Computed values

| formula | symmetry | theory | remark | result |
|---|---|---|---|---|
| HgCd2S3 | Cc | r²SCAN and r²SCAN+rVV10 | signs depend on the cell's orientation | ionic contribution to the Pockels coefficient r33 4.36 pm/V; ionic contribution to the Pockels coefficient r21 2.81 pm/V; ionic contribution to the Pockels coefficient r62 2.42 pm/V; ionic contribution to the Pockels coefficient r11 -2.17 pm/V; ionic contribution to the Pockels coefficient r23 -2.31 pm/V; ionic contribution to the Pockels coefficient r51 -1.84 pm/V |
| Sr(OH)2·H2O | Pmc21 | r²SCAN and r²SCAN+rVV10 | signs depend on the cell's orientation | ionic contribution to the Pockels coefficient r42 -0.34 pm/V; ionic contribution to the Pockels coefficient r51 -0.28 pm/V; ionic contribution to the Pockels coefficient r13 -0.09 pm/V; ionic contribution to the Pockels coefficient r23 0.11 pm/V; ionic contribution to the Pockels coefficient r33 0.16 pm/V |
| BaSiB2Se6 | P1 | r2SCAN | signs depend on the cell's orientation | ionic contribution to the Pockels coefficient r22 0.15 pm/V; ionic contribution to the Pockels coefficient r11 0.32 pm/V; ionic contribution to the Pockels coefficient r33 0.81 pm/V; ionic contribution to the Pockels coefficient r13 0.61 pm/V; ionic contribution to the Pockels coefficient r53 0.12 pm/V; ionic contribution to the Pockels coefficient r31 0.24 pm/V |
| LiC5H3O4N2·H2O | P1 | r²SCAN and r²SCAN+rVV10 | signs depend on the cell's orientation | ionic contribution to the Pockels coefficient r22 0.38 pm/V; ionic contribution to the Pockels coefficient r13 -0.72 pm/V; ionic contribution to the Pockels coefficient r31 0.66 pm/V; ionic contribution to the Pockels coefficient r33 -0.34 pm/V; ionic contribution to the Pockels coefficient r23 -0.40 pm/V; ionic contribution to the Pockels coefficient r21 0.39 pm/V |
| Zn2NF | I-42d | r2SCAN | signs depend on the cell's orientation | ionic contribution to the Pockels coefficient r41 3.82 pm/V; ionic contribution to the Pockels coefficient r63 3.69 pm/V |
| CaSiTeO6 | P312 | r2SCAN | signs depend on the cell's orientation | ionic contribution to the Pockels coefficient r22 0.26 pm/V; ionic contribution to the Pockels coefficient r41 -0.02 pm/V |
| ZnBeGe2N4 | I-4 | r2SCAN | signs depend on the cell's orientation | ionic contribution to the Pockels coefficient r41 -0.51 pm/V; ionic contribution to the Pockels coefficient r63 -0.53 pm/V; ionic contribution to the Pockels coefficient r13 -0.05 pm/V; ionic contribution to the Pockels coefficient r51 -0.01 pm/V |
| Ba3Si6O9N4 | P3 | r2SCAN | signs depend on the cell's orientation | ionic contribution to the Pockels coefficient r51 0.28 pm/V; ionic contribution to the Pockels coefficient r13 -0.33 pm/V; ionic contribution to the Pockels coefficient r22 0.05 pm/V; ionic contribution to the Pockels coefficient r11 0.23 pm/V; ionic contribution to the Pockels coefficient r41 0.06 pm/V; ionic contribution to the Pockels coefficient r33 -0.03 pm/V |
| SrGeOS2 | P212121 | r2SCAN | signs depend on the cell's orientation | ionic contribution to the Pockels coefficient r63 1.26 pm/V; ionic contribution to the Pockels coefficient r41 0.83 pm/V; ionic contribution to the Pockels coefficient r52 -0.38 pm/V |
| Bi2CrO6 | Aea2 | r2SCAN | signs depend on the cell's orientation | ionic contribution to the Pockels coefficient r33 -16.7 pm/V; ionic contribution to the Pockels coefficient r51 -13.2 pm/V; ionic contribution to the Pockels coefficient r13 -8.24 pm/V; ionic contribution to the Pockels coefficient r23 -3.12 pm/V; ionic contribution to the Pockels coefficient r42 -0.04 pm/V |
| β-Li3VO4 | - | r2SCAN | signs depend on the cell's orientation | ionic contribution to the Pockels coefficient r13 0.07 pm/V; ionic contribution to the Pockels coefficient r51 0.09 pm/V; ionic contribution to the Pockels coefficient r42 0.17 pm/V; ionic contribution to the Pockels coefficient r33 -0.60 pm/V; ionic contribution to the Pockels coefficient r23 0.42 pm/V |
| Cu2InAlTe4 | I-4 | r²SCAN and r²SCAN+rVV10 | signs depend on the cell's orientation | ionic contribution to the Pockels coefficient r63 -0.65 pm/V; ionic contribution to the Pockels coefficient r41 -0.51 pm/V; ionic contribution to the Pockels coefficient r13 -0.12 pm/V; ionic contribution to the Pockels coefficient r51 -0.18 pm/V |